DFT results

According to optB86b-vdW on r²SCAN geometries, Mo on Ru's site in Ru2Al3 in I4/mmm (remark: not checked against measurements) has a solution energy of Mo relative to bulk Mo and bulk Ru of 1.93 eV.